r2SCAN+rVV10 predicts that the band of the O-H stretch of weakly hydrogen-bonded OH bonded to Si (2 modes per cell) at the reacting site after the step O-MoCl4* + SiH4 → O-MoHCl3* + SiH3Cl (earlier: MoCl5 binds at O-H and loses Cl as HCl) on α-cristobalite SiO2(101) with 4.9 single silanols per nm² (1.6 nm² cell) (remark: noisy force constants; the product may have lower forms) has a Cartesian IFC between the bonded atoms in the bond direction of 47.8 eV/Å².